First-principles data

- HgHfF6 [R-3]: PBEsol ε(0) 8
- SrCd$_{2}$P$_{2}$ [P-3m1, trigonal]: PBEsol (remark: doubtful) ε(0) 21
- ordered CaCd$_{0.5}$Zn$_{0.5}$TeSe [Pmm2, orthorhombic]: PBEsol (remark: doubtful) ε(0) 9
- Ba$_{2}$Bi$_{2}$O$_{2}$Te$_{3}$ [C2/m, monoclinic], lattice parameters set to Ba$_{2}$Bi$_{2}$O$_{2}$Se$_{3}$ values: PBEsol (remark: doubtful) ε(0) 27